First-principles data

Mn2V3O8 (C2/m) by DFT-HSE06 -> theoretical electronic band gap 1.94 eV